## SbNH₂Cl₈ in #5
r2SCAN+D4 results
magnetic moment per atom: 0.00 μ_B/atom

## CaCu₂AlSe₄ in #121
DFT (PBE) results
ρ_calc: 4.42 g/cc
energy above the convex hull of competing phases: 95 meV/atom
cohesive energy per atom: 3.62 eV per atom
DOS(E_F): 0.84 per eV per atom

## barium fluoride in #129
r2SCAN meta-GGA results
enthalpy of formation: -4.13 eV per atom
expt.: BaF2 (fluorite type, Fm-3m): formation enthalpy -287 kcal/mol (298 K)

## Ge₃Te₂Se in #156
DFT (PBE) results
enthalpy of formation: -0.13 eV per atom